Simulation summary

Calculations on Y incorporated on the Hf sublattice (YHf) in o-hafnia (Pca21) (N↑ − N↓ equivalent to 1 μB at q = 0 and 0 μB at q = -1) with HSE06 hybrid DFT (remark: the same atoms are lower as another defect; from an extrapolated curve; such barriers missed their lab check, and real ones can be far lower) yield a classical capture barrier from the configuration-coordinate curves (hole capture at charge -1) of 0.05 eV and a Marcus capture barrier (hole capture at charge -1) of 0.07 eV.